Calculations on a Cu interstitial in magnesium monoxide [No. 225] (1×10²⁰ cm⁻³ of defects in the +1 charge state, neglecting phonon-carrier scattering) with r2SCAN + T-matrix and Boltzmann transport (remark: this method missed its lab check on dopants that give free carriers; the defect's scattering is probably a little low; may not be converged in the phonon mesh; rough, as an atom is too loosely held to be harmonic) yield a decrease in the lattice contribution to the thermal conductivity at 300 K of 38 % and an increase in thermal resistivity at 300 K of 11 m K/kW.